PBE0@PBE gives InGa3Se3S (space group P3m1) a calculated energy band gap of 1.97 eV.
PBE+D3 gives SnSi4C2Ge3 (space group Cm) a calculated energy band gap of 0.00 eV.
HSE03 gives BaPbTi2O6 (space group P4/mmm) a calculated energy band gap of 2.90 eV.
DFT-PBEsol predicts that Sc2InN3 (space group Immm) (-2.4% biaxial strain in the (001) plane) has a calculated energy band gap of 0.87 eV.